Calculated properties

Crystal; Space group; System; Functional; AMSET input static dielectric constant ε0; Effective phonon energy for polar optical scattering [meV]
Sr2HfSe4; Pbam; temperature: 900, bands: hse06, carriers: electrons, doping: 19; phonons at Γ and the response to a field (r2SCAN+rVV10); 50.8; 21